NiO (space group I-4m2, No. 119)
functional: PBE
remark: not the ground state
net magnetization: 0.00 μB per atom

MoW₃Se₆Te₂ (space group P-6m2, No. 187)
functional: PBEsol
remark: doubtful: the gap is so narrow that the bands may be inverted
hole effective mass (harmonic mean over directions): 1.166 m0